Simulation summary

1. W3MoSe8 (space group Pmm2), +3% uniaxial strain along [010]: PBE+D3(BJ) volume 20.4 Å³ per atom